Computed values

bare Cu(111), Br atom (in BBr2; bonded to B) of reacted BBr3 (split into BBr2 (on Cu) and Br (on Cu)), coverage 1.14 per nm² / r2SCAN+rVV10 (remark: other products may be lower) / bond length Br-B 1.98 Å / height above the adsorbate-free surface's top heavy atom 2.8 Å